Within PBE, the (0001) surface of hexagonal Li3Sb in P63/mmc (16.7 Å film) is found to have an average nearest-neighbor distance of 2.681 Å, a separation of the film's two opposite outermost atomic planes of 14.88 Å and a shortest interatomic distance of 2.593 Å.

Within PBEsol, the (101) surface of AuTl2 in I4/mcm (11.1 Å film) is found to have an average nearest-neighbor distance of 2.897 Å, a separation of the film's two opposite outermost atomic planes of 9.835 Å and a shortest interatomic distance of 2.792 Å.

Within r2SCAN, a (112̄0)-oriented surface of lutetium fluoride (LuF₃) in P3̄m1 (film thickness 7.7 Å) is found to have an average nearest-neighbor distance of 2.144 Å, a separation of the film's two opposite outermost atomic planes of 6.090 Å and a shortest interatomic distance of 2.109 Å.

Within PBEsol, the (112̄0) Al₄CuRu surface in R3̄m (film thickness 4.1 Å) is found to have an average nearest-neighbor distance of 2.440 Å, a separation of the film's two opposite outermost atomic planes of 2.132 Å and a shortest interatomic distance of 2.402 Å.

Within LDA, a (112̄0)-oriented surface of barium disilicide (BaSi₂) in P6/mmm (film thickness 6.1 Å) is found to have an average nearest-neighbor distance of 2.714 Å, a separation of the film's two opposite outermost atomic planes of 4.736 Å and a shortest interatomic distance of 2.364 Å.

the (112̄0) CuPt-ordered GaInAs₂ surface (film thickness 6.3 Å) was studied in PBE, where its average nearest-neighbor distance equals 2.526 Å, its separation of the film's two opposite outermost atomic planes equals 4.871 Å and its shortest interatomic distance equals 2.460 Å.

Within PBE, the (112̄0) HfAl₂CdO₆ surface in P3̄m1 (film thickness 6.8 Å) is found to have an average nearest-neighbor distance of 1.881 Å, a separation of the film's two opposite outermost atomic planes of 5.525 Å and a shortest interatomic distance of 1.722 Å.

Within rVV10, an isolated sheet of GeBiSbTe₄ in R3m (2 monolayers) is found to have an average nearest-neighbor distance of 3.041 Å, a thickness excluding van der Waals radii of 25.56 Å and an average interlayer spacing of 14.20 Å.

Within PBEsol, the (100) Hg₂Ca₃ surface in P4/mbm (film thickness 4.2 Å) is found to have an average nearest-neighbor distance of 3.064 Å, a separation of the film's two opposite outermost atomic planes of 2.781 Å and a shortest interatomic distance of 3.036 Å.

the (100) AlGaS₃ surface in C2/m (film thickness 7.6 Å) was studied in PBEsol, where its average nearest-neighbor distance equals 2.278 Å, its separation of the film's two opposite outermost atomic planes equals 5.466 Å and its shortest interatomic distance equals 2.241 Å.

The (110) surface of NiCuAl in F-43m (9.9 Å film) was studied in PBE, where its average nearest-neighbor distance equals 2.376 Å, its separation of the film's two opposite outermost atomic planes equals 8.091 Å and its shortest interatomic distance equals 2.344 Å.

Within PBEsol, the (101̄0) Sn₂CGe surface in P6₃mc (film thickness 16.9 Å) is found to have an average nearest-neighbor distance of 2.306 Å, a separation of the film's two opposite outermost atomic planes of 17.12 Å and a shortest interatomic distance of 2.107 Å.